Computed values

compound	method	mixing energy relative to the binary end members [meV per atom]
10 µm of 2H-BP, doped to 6e15 cm⁻³	DFT (PBEsol)	7.2